First-principles data

monoclinic Br4In2Pb (space group C2/m) by r2SCAN+SOC -> r2SCAN gap with the coupling 0.93 eV
orthorhombic Mo3Nb4Rh (space group Pmmm) by r2SCAN meta-GGA -> states at the Fermi level per eV per atom of its element (Nb 4d) 0.44, states at the Fermi level per eV per atom of its element (Mo 4d) 0.71, states at the Fermi level per eV per atom of its element (Rh 4d) 0.63
rhombohedral Ti7V6 (space group R-3m) by r2SCAN meta-GGA -> formation energy 0.1 eV per atom
orthorhombic BaEu2Mn2O7 (space group Cmcm) by HSE06 hybrid DFT -> theoretical band gap 0.0 eV